First-principles data

Calculations on indium monoselenide (InSe) (No. 12) ((100) biaxial strain, ε = -1%) with HSE06+D3 yield a longest Se–X distance (X = first-shell neighbor) of 2.675 angstrom and a strain perpendicular to the (100) plane of 0.174 %.
Calculations on Al<sub>5</sub>Sb<sub>3</sub>Se<sub>3</sub> (No. 25) (uniaxially strained by +2.4% along [010]) with DFT-HSE06 yield a longest Se–X distance (X = first-shell neighbor) of 2.513 angstrom and an average transverse strain of -0.513 %.
Calculations on KAuPSe3 (C2/m) (+1.2% uniaxial strain along [100]) with DFT-HSE06 yield a longest Se–X distance (X = first-shell neighbor) of 2.418 angstrom and an average transverse strain of -0.213 %.
Calculations on ordered Cd<sub>0.2</sub>Zn<sub>0.8</sub>S<sub>0.4</sub>Se<sub>0.6</sub> (No. 44) ((100) biaxial strain, ε = -2%) with DFT-HSE06 yield a longest Se–X distance (X = first-shell neighbor) of 2.606 angstrom and a strain perpendicular to the (100) plane of 1.651 %.
With HSE06+D3, we obtain for SbSe<sub>2</sub> (No. 12) (remark: doubtful: the result may have an error that comes from the set-up or the analysis) a longest Se–X distance (X = first-shell neighbor) of 2.870 angstrom.
Calculations on TaMo<sub>2</sub>Se<sub>6</sub> (No. 8) ((001) biaxial strain, ε = -0.8%) with r²SCAN+D3(BJ) yield a longest Se–X distance (X = first-shell neighbor) of 2.576 angstrom and a strain perpendicular to the (001) plane of 0.427 %.
With DFT-HSE06, we obtain for ordered Mg<sub>0.5</sub>Zn<sub>0.25</sub>Hg<sub>0.25</sub>Se (No. 8) (uniaxially strained by -2% along [100]) a longest Se–X distance (X = first-shell neighbor) of 2.659 angstrom and an average transverse strain of 0.604 %.
Calculations on VReSe4 (Cm) (at 6 GPa) with r²SCAN+D3(BJ) yield a longest Se–X distance (X = first-shell neighbor) of 2.553 angstrom and a relative volume change of -9.626 %.
With r²SCAN+rVV10, we obtain for PbBi<sub>2</sub>Te<sub>2</sub>Se<sub>2</sub> (No. 10) (uniaxially strained by +1.5% along [100]) a longest Se–X distance (X = first-shell neighbor) of 3.264 angstrom and an average transverse strain of -0.489 %.
Calculations on HgZn4SeTe4 (Cm) (at 1.5 GPa) with DFT-HSE06 yield a longest Se–X distance (X = first-shell neighbor) of 2.523 angstrom and a relative volume change of -2.851 %.
With DFT-r2SCAN, we obtain for YNbSe<sub>4</sub> (No. 15) ((100) biaxial strain, ε = +0.75%) a longest Se–X distance (X = first-shell neighbor) of 3.023 angstrom and a strain perpendicular to the (100) plane of -0.611 %.
Calculations on Sn2S3Se (P-1) with r²SCAN+D3(BJ) yield a longest Se–X distance (X = first-shell neighbor) of 2.686 angstrom.
Calculations on C2N2Se3 (Pnma) (at 2 GPa) with r²SCAN+D3(BJ) yield a longest Se–X distance (X = first-shell neighbor) of 2.347 angstrom and a relative volume change of -10.30 %.
Calculations on Hf5ZrSe8 (P1) (-0.5% uniaxial strain along [001]) with DFT-r2SCAN yield a longest Se–X distance (X = first-shell neighbor) of 2.926 angstrom and an average transverse strain of 0.176 %.
With DFT-PBEsol, we obtain for Zn4SSe2Te (Pmm2) (at 2 GPa) a longest Se–X distance (X = first-shell neighbor) of 2.437 angstrom and a relative volume change of -2.894 %.
With DFT-r2SCAN, we obtain for Zn<sub>7</sub>S<sub>3</sub>Se<sub>4</sub> (No. 44) ((001) biaxial strain, ε = +0.5%) a longest Se–X distance (X = first-shell neighbor) of 2.455 angstrom and a strain perpendicular to the (001) plane of -0.602 %.
Calculations on AsSe<sub>2</sub> (No. 12) (pressure: 4 GPa) with r²SCAN+D3(BJ) yield a longest Se–X distance (X = first-shell neighbor) of 2.663 angstrom and a relative volume change of -11.08 %.
With DFT-HSE06, we obtain for ordered Mg<sub>0.5</sub>Zn<sub>0.375</sub>Cd<sub>0.125</sub>Se (No. 5) (uniaxially strained by +3% along [001]) a longest Se–X distance (X = first-shell neighbor) of 2.646 angstrom and an average transverse strain of -1.004 %.
Calculations on ordered Cd<sub>0.2</sub>Zn<sub>0.8</sub>Se<sub>0.6</sub>Te<sub>0.4</sub> (No. 8) ((001) biaxial strain, ε = -0.8%) with DFT-HSE06 yield a longest Se–X distance (X = first-shell neighbor) of 2.638 angstrom and a strain perpendicular to the (001) plane of 0.790 %.
With DFT-HSE06, we obtain for MgCu2SiSe4 (Pmn21) (+0.5% uniaxial strain along [010]) a longest Se–X distance (X = first-shell neighbor) of 2.612 angstrom.
Calculations on Ag<sub>3</sub>PSe<sub>4</sub> (No. 31) with DFT-r2SCAN yield a longest Se–X distance (X = first-shell neighbor) of 2.239 angstrom.
With DFT-PBEsol, we obtain for CsPrCdSe3 (Cmcm) (-2% biaxial strain in the (001) plane) a longest Se–X distance (X = first-shell neighbor) of 2.982 angstrom and a strain perpendicular to the (001) plane of 0.640 %.
With r²SCAN+rVV10, we obtain for alpha-GeSe (Pnma) (-1.5% biaxial strain in the (001) plane) a longest Se–X distance (X = first-shell neighbor) of 2.559 angstrom and a strain perpendicular to the (001) plane of 1.886 %.
Calculations on Ta<sub>2</sub>Se<sub>3</sub> (No. 11) ((001) biaxial strain, ε = +3%) with DFT-r2SCAN yield a longest Se–X distance (X = first-shell neighbor) of 3.317 angstrom and a strain perpendicular to the (001) plane of -1.491 %.